formula	space group	case	functional	formation energy [eV/atom]
Tb5CsS8	C2/m	-	r2SCAN+rVV10	-2.34
Si4B2O11	P-1	-	r2SCAN+rVV10	-2.84
Pb3LiSiSe4Br3	P3m1	-	HSE06	-0.81
CaNi2Ga2	I4/mmm	-	r2SCAN	-0.44
Pd5Se4	C2/m	-	r2SCAN	-0.23
VNbO2F6	Cm	-	r2SCAN+rVV10	-3.05
ScCuRb2F6	Fm-3m	spin-paired calculation	r2SCAN+U	-3.17
CrAuS2	R-3m	-	r2SCAN+rVV10	-0.74